DFT results

According to the Bethe-Salpeter equation for an X-ray absorption spectrum (on r2SCAN's bands), NO2F (Fdd2) has a BSE-calculated cross-section σ at the first peak of the fluorine K-edge NEXAFS spectrum of 3.85 Mb.
According to the Bethe-Salpeter equation for an X-ray absorption spectrum (on r2SCAN's bands), OF2 (Aea2) has a BSE-calculated cross-section σ at the first peak of the fluorine K-edge NEXAFS spectrum of 5.35 Mb.
According to the Bethe-Salpeter equation for an X-ray absorption spectrum (on r2SCAN's bands), cubic nitrogen trifluoride (No. 220) (element: F) has a BSE-calculated cross-section σ at the first peak of the fluorine K-edge NEXAFS spectrum of 4.79 Mb.